Simulation summary

With DFT-HSE06, we obtain for a Cu(Ni) center (site 2 of 4) in intermetallic RhCo5Ni4 (space group P1) (1/12 substitution) (remark: doubtful: the cell isn't fully relaxed) a density of states within about 0.4 eV of the Fermi level of 0.273 states/eV per atom, a spin polarisation near the Fermi level of -23.32 %, a net spin moment of the cell of 43.64 μB and a largest spin moment on one atom of 2.338 μB.